{"compound": "Pd1 Pt1", "system": "(100) slab, ≈9-Å-thick layer, film plane {111} in the underlying cubic frame, outermost Pd exchanged for Ni", "method": "DFT (PBE)", "E_vac − E_F [eV]": 5.36}